formula, system, theory, remark, stable charge with the Fermi level at the VBM of orthorhombic Hf0.5Zr0.5O2 [e], stable charge with the Fermi level at the CBM of orthorhombic Hf0.5Zr0.5O2 [e]
oxygen at an interstitial site near the junction of orthorhombic-phase Hf₀.₅Zr₀.₅O₂(100) and amorphous Al₂O₃, "4.4 Å into the amorphous Al2O3 from interface 1, bonded to 3 Al at charge 0, bonded to 3 Al at charge -2", r2SCAN, one site in one model; shallow levels aren't counted; the defect moves or rebonds away from this site; its depth differs with its charge, 0.00, -2
an O vacancy with added H near the interface of orthorhombic Hf0.5Zr0.5O2(100) on amorphous SiO2, 0.3 Å into the orthorhombic Hf0.5Zr0.5O2 from interface 2, TASK, one site in one model; shallow levels aren't counted; the passivant doesn't stay bonded at the defect; a nearby site is lower; a lower state of another sort isn't counted; includes a wider rearrangement of the stack; its depth differs with its charge, 3, 1